First-principles data

With ωB97X-D3(BJ), we obtain for gaseous PbS (name: lead monosulfide) a Pb–S separation of 2.255 Å.